orthorhombic PtSi [Pnma], (100) surface, 11.2 Å film by PBEsol -> work function 5.07 eV; vs lab value: PtSi (Pnma): work function = 5.4 eV (approximate mid-value of reported values)
FeB-type HfSi [Pnma], (001) surface, 7.8 Å film by WC -> work function 4.21 eV